| Formula | Space group | Theory | Unscreened plasma frequency [eV] | Square root of the mean-square Fermi velocity [×10⁵ m/s] | Product of electrical resistivity ρ and carrier mean free path λ [×10⁻¹⁶ Ω m²] | ħω_p,min [eV] | max. plasma freq. [eV] | Resistivity–mean free path product along the best axis [×10⁻¹⁶ Ω m²] |
|---|---|---|---|---|---|---|---|---|
| Hg$_2$ReF$_6$ | P$\bar{3}$1m | r2SCAN+rVV10 | 1.81 | 2.16 | 49.6 | 0.71 | 2.17 | 38.7 |
| Hf$_2$Cu$_2$Be$_{15}$ | R$\bar{3}$m | r²SCAN | 4.49 | 6.29 | 15.9 | 4.37 | 4.55 | 15.5 |